DFT results

Calculations on Y6O6TeS2 [#162] (in the Sm6O6TeS2 lattice) with GGA-PBEsol yield a mean distance to the nearest neighbour of 2.408 Å and a mean distance from the Y site to its 4 nearest neighbours of 2.301 Å.
With r2SCAN+D3(BJ), we obtain for HfSnPtS6 [P3m1] (on the lattice of HfSnPtSe6) a mean distance to the nearest neighbour of 2.538 Å and a mean distance from the S site to its 3 nearest neighbours of 2.538 Å.
With r²SCAN, we obtain for CrCo2PdN [#123] (uniaxial [001] strain of +2.4%, laterally clamped) a mean distance to the nearest neighbour of 2.078 Å.
With r²SCAN, we obtain for Cu2HgGeS2Te2 [#5] (in the Cu2HgSnS2Te2 lattice) a mean distance to the nearest neighbour of 2.459 Å and a mean distance from the Ge site to its 4 nearest neighbours of 2.495 Å.
With r²SCAN, we obtain for brookite TiO2 [#61] (+5.4% [001]/[100] shear strain) a mean distance to the nearest neighbour of 1.887 Å, a shortest distance from Ti to its first shell of neighbours of 1.858 Å and a longest distance from Ti to its first shell of neighbours of 2.092 Å.
With GGA-PBEsol, we obtain for CrTe2 [C2/m] (spins 120° spiral) a mean distance to the nearest neighbour of 2.656 Å.
Calculations on TiCrIrZn [F-43m] (-3% uniaxial strain along [001], other dimensions held) with GGA-PBEsol yield a mean distance to the nearest neighbour of 2.590 Å, a shortest distance from Zn to its first shell of neighbours of 2.590 Å and a longest distance from Zn to its first shell of neighbours of 2.590 Å.
Calculations on YbMn2Ge2 [I4/mmm] (+1.6% biaxial strain in the (001) plane, other dimensions held) with r²SCAN (remark: not the ground state) yield a mean distance to the nearest neighbour of 2.689 Å, a shortest distance from Yb to its first shell of neighbours of 3.243 Å and a longest distance from Yb to its first shell of neighbours of 3.438 Å.
Calculations on CoSi [P213] (on the lattice of VSi) with r²SCAN yield a mean distance to the nearest neighbour of 2.290 Å and a mean distance from the Co site to its 13 nearest neighbours of 2.703 Å.
With r²SCAN, we obtain for Co3CuAl4 [#10] (uniaxial [001] strain of +3.6%, laterally clamped) a mean distance to the nearest neighbour of 2.456 Å, a shortest distance from Co to its first shell of neighbours of 2.440 Å and a longest distance from Co to its first shell of neighbours of 2.949 Å.
Calculations on ordered Ti0.8Zr0.2Se2 [#164] (+1.5% [1-100]/[11-20] shear strain) with r2SCAN+D3(BJ) yield a mean distance to the nearest neighbour of 2.571 Å, a shortest distance from Ti to its first shell of neighbours of 2.551 Å and a longest distance from Ti to its first shell of neighbours of 2.566 Å.
With GGA-PBEsol, we obtain for FePd2Cu [#139] (udud magnetic order) a mean distance to the nearest neighbour of 2.613 Å.
Calculations on VInSbF6 [#143] (up-up-down spin configuration) with rev-vdW-DF2 yield a mean distance to the nearest neighbour of 2.120 Å.
With HSE, we obtain for 4H-SiC [P63mc] (+3% shear strain between [1-100] and [11-20]) a mean distance to the nearest neighbour of 1.870 Å, a shortest distance from Si to its first shell of neighbours of 1.869 Å and a longest distance from Si to its first shell of neighbours of 1.892 Å.
With GGA-PBEsol, we obtain for RbNdS2 [#166] (+4.5% [0001]/[11-20] shear strain) a mean distance to the nearest neighbour of 2.898 Å, a shortest distance from Nd to its first shell of neighbours of 2.787 Å and a longest distance from Nd to its first shell of neighbours of 2.819 Å.
Calculations on CaCdNb4O12 [#12] (uniaxial [010] strain of -1.5%, laterally clamped) with HSE yield a mean distance to the nearest neighbour of 2.005 Å, a shortest distance from Nb to its first shell of neighbours of 1.953 Å and a longest distance from Nb to its first shell of neighbours of 1.981 Å.
Calculations on CoNb6 [#139] (uniaxial [001] strain of +1.5%, laterally clamped) with r²SCAN yield a mean distance to the nearest neighbour of 2.784 Å, a shortest distance from Co to its first shell of neighbours of 2.727 Å and a longest distance from Co to its first shell of neighbours of 2.727 Å.
With r²SCAN, we obtain for a sheet of HfTaS2Se2 (+4.8% in-plane biaxial strain) a mean distance to the nearest neighbour of 2.562 Å, a height between the outermost atoms of 3.139 Å, a shortest distance from Hf to its first shell of neighbours of 2.573 Å and a longest distance from Hf to its first shell of neighbours of 2.704 Å.
Calculations on Mg2AgAu3Hg10 [#8] (in the Mg2AgAu3Zn10 lattice) with r²SCAN yield a mean distance to the nearest neighbour of 2.576 Å and a mean distance from the Hg site to its 12 nearest neighbours of 2.839 Å.
With GGA-PBEsol, we obtain for Mn3Pt4Ni4 [Immm] (-2.25% biaxial strain in the (001) plane, other dimensions held) (remark: not the ground state) a mean distance to the nearest neighbour of 2.517 Å, a shortest distance from Mn to its first shell of neighbours of 2.481 Å and a longest distance from Mn to its first shell of neighbours of 2.791 Å.
With r²SCAN, we obtain for η-AuSn4 [#68] (+3.6% [001]/[100] shear strain) a mean distance to the nearest neighbour of 2.885 Å, a shortest distance from Sn to its first shell of neighbours of 2.871 Å and a longest distance from Sn to its first shell of neighbours of 3.096 Å.
With r²SCAN, we obtain for AgCNSe [#58] (in the AgCNS lattice) a mean distance to the nearest neighbour of 1.571 Å and a mean distance from the Se site to its first shell of neighbours of 1.800 Å.
With r²SCAN, we obtain for Al2TaNbO8 [Cm] (-3% biaxial strain in the (100) plane, other dimensions held) a mean distance to the nearest neighbour of 1.824 Å, a shortest distance from Nb to its first shell of neighbours of 1.774 Å and a longest distance from Nb to its first shell of neighbours of 2.230 Å.
With r²SCAN, we obtain for CuNi2In [#119] (in the PtNi2In lattice) a mean distance to the nearest neighbour of 2.699 Å and a mean distance from the Cu site to its 12 nearest neighbours of 2.705 Å.